First-principles data

At the r2SCAN level, K2Cd(N3)4 (C222) shows a density of 2.23 g/cm^3, an energy above the convex hull of competing phases of 273 meV atom⁻¹ and a crystal binding energy relative to isolated atoms of 3.85 eV atom⁻¹.
According to PBE+U linear response, MnO (Pa-3) (transition: Néel) has a Weiss constant θ from linear-response J<sub>ij</sub> of -1033 K, a linear-response magnon bandwidth W of 84 meV and a spin-wave velocity v<sub>sw</sub> from linear-response theory of 23.8 km/s. Measurements on MnO (fcc, Fm-3m) find a Curie-Weiss temperature of -610 K.
At the HSE06, on r²SCAN+rVV10's cells level, Ba4SbI5 (Immm) shows a linear pressure coefficient of E<sub>g</sub> from HSE06 of -100 meV per GPa and a volume deformation potential a<sub>V</sub> of the HSE06 gap of 1.93 eV.
According to HSE06, vacancy-ordered double perovskite PdCs<sub>2</sub>Br<sub>6</sub> (Fm-3m) has a computed E<sub>g</sub> of 1.44 eV. As measured, it has a band gap of 1.6 eV (vacancy-ordered perovskite, direct).
According to r2SCAN, Au<sub>2</sub>PtMn<sub>6</sub> (I4/mmm) has a maximum magnetic moment on an individual atom of 3.99 Bohr magnetons, a saturation magnetisation μ_0M_s of 0.00 T, an absolute value of the spin polarization at E<sub>F</sub> of 0.0 % and a min(E<sub>non</sub>-FM) − E<sub>FM</sub> of -374 meV per magnetic atom.
According to r²SCAN+rVV10, TlHgSbTe3 (R-3m) has a G of 11 GPa and a Young's modulus E of 31 GPa.
At the r²SCAN+U+rVV10 level, MnBr<sub>2</sub> (C2/m) shows a magnetization M of 0.56 μB/atom.
At the DD-r²SCANH with spin-orbit coupling level, Ba2LaSbO6 (Fm-3m) shows a computed E<sub>g</sub> of 7.01 eV.
At the r2SCAN level, Be<sub>4</sub>FeNb (Cmmm) shows an enthalpy of formation of -0.14 eV atom⁻¹.
According to a learned potential, on a structure that the potential relaxed and DFT didn't, VAlO<sub>4</sub> (Fd-3m) has a V<sub>MLIP</sub> (MLIP-relaxed geometry, not DFT-relaxed) of 10.87 Å^3/atom, a MLIP formation energy (MLIP-relaxed structure, no DFT relaxation) of -2.645 eV atom⁻¹ and a ML-potential decomposition energy (negative if stable, structure relaxed by the potential and not by DFT) of 170 meV atom⁻¹.
At the r²SCAN+rVV10 level, NaK<sub>5</sub>P<sub>2</sub> (Pmmn) shows a density of 1.82 g/cm^3, an energy above the convex hull of competing phases of 9 meV atom⁻¹ and a crystal binding energy relative to isolated atoms of 1.98 eV atom⁻¹.
At the r2SCAN level, RuTlLi<sub>4</sub>O<sub>6</sub> (C2) shows a magnetization M of 0.00 μB/atom.